{"formula": "GeSi2N4", "sg": "Pm", "xc": "DFT (PBEsol)", "conduction-band effective mass [m₀]": 0.42}
{"formula": "Sc2InN3", "sg": "Immm", "case": "under uniaxial strain of -3% in the [010] direction", "xc": "DFT-LDA", "conduction-band effective mass [m₀]": 0.41}
{"formula": "Y2Sc3Al2InN8", "sg": "Pmm2", "case": "applied [100]–[010] shear of +1.8%", "xc": "r2SCAN meta-GGA", "conduction-band effective mass [m₀]": 0.36}
{"formula": "ScAlBi2", "sg": "R3m", "xc": "DFT (PBE)", "conduction-band effective mass [m₀]": 0.05}
{"formula": "WSSe", "case": "nanosheet", "xc": "GFN1-xTB (tight binding)", "conduction-band effective mass [m₀]": 0.43}
{"formula": "Ba2ZrSnO6", "sg": "P4/mmm", "xc": "DFT (PBEsol)", "conduction-band effective mass [m₀]": 0.40}
{"formula": "tetragonal lead titanium oxide", "xc": "revTPSS", "remark": "doubtful: the result may have an error that comes from the set-up or the analysis", "conduction-band effective mass [m₀]": 0.80}
{"formula": "HfZr2TiO8", "sg": "Pm", "case": "-2.4% biaxial strain in the (001) plane", "xc": "DFT (PBEsol)", "remark": "doubtful", "conduction-band effective mass [m₀]": 3.22}
{"formula": "zinc metasilicate", "sg": "Ibam", "xc": "DFT (PBEsol)", "conduction-band effective mass [m₀]": 0.46}
{"formula": "In2SiO5", "sg": "Pnma", "xc": "DFT-LDA", "conduction-band effective mass [m₀]": 0.30}
{"formula": "MgSc2O4", "sg": "Fd-3m", "xc": "DFT (PBE)", "conduction-band effective mass [m₀]": 0.90}
{"formula": "Pb2ZrGeO6", "sg": "Amm2", "case": "Amm2 atomic arrangement with 50% mixed pairs", "xc": "PBE+D3(BJ)", "conduction-band effective mass [m₀]": 0.43}
{"formula": "CdZn4S4Se", "sg": "R3m", "case": "+0.75% (0001) biaxial strain", "xc": "DFT (PBEsol)", "conduction-band effective mass [m₀]": 0.14}
{"formula": "HfPtS2Se2", "sg": "P2/m", "xc": "DFT-LDA", "remark": "doubtful", "conduction-band effective mass [m₀]": 0.44}
{"formula": "LaYSc2O6", "sg": "P-3m1", "xc": "mBJ", "conduction-band effective mass [m₀]": 1.15}
{"formula": "AgTlTe", "sg": "Pnma", "xc": "TASK", "remark": "doubtful", "conduction-band effective mass [m₀]": 0.24}